transition-state theory on r2SCAN+rVV10 gives the reaction C11H19O2* + H2 → Hthd + H* at a full inhibitor layer of 2,2,6,6-tetramethyl-3,5-heptanedione (enol) (bound by Hthd + OH* → C11H19O2* + H2O; 1.4 per nm²) on amorphous SiO$_2$ with 4.1 OH/nm² (in-plane cell area 1.45 nm², pressure of the gas 10 Pa) (remark: this method missed its lab check on layers' densities and losses; one patch of a glass that a learned potential made; the reference surface relaxed to a lower form; the slab has a lower form) an Arrhenius E$_a$ of the reaction from the adsorbed state at 250 °C of 1.94 eV, a log10(A / s⁻¹) for the reaction from the adsorbed state at 250 °C of 10.9, a log10 of the rate constant from the adsorbed state in s⁻¹ at 250 °C of -7.8, a log10 k$_r$ (reverse reaction, k$_r$ in s⁻¹) at 250 °C of 0.3, an Arrhenius desorption energy E$_{des}$ of the gaseous product, T = 250 °C of 0.79 eV and a log10 of the frequency factor for desorption of the gaseous product in s⁻¹ at 250 °C of 17.9. LAK on r2SCAN geometries predicts that an O atom (bonded to 2 Ga and 1 Zn; 2.44 Å from the defect) at interstitial H (charge -1; as a hydroxyl; nearest metals Ga at 2.5 Å, Ga at 2.5 Å, Zn at 2.6 Å, Zn at 2.7 Å and Ga at 3.1 Å) in amorphous oxide of Ga and Zn in the atomic ratio 2:1 (remark: such values missed their lab check; a learned potential made the glass; metals trap two of the electrons, and in HSE06 such forms are almost never as stable as charge +1; includes a lasting rearrangement of the glass) has a nuclear quadrupole coupling constant C_Q of ¹⁷O of 4.72 MHz.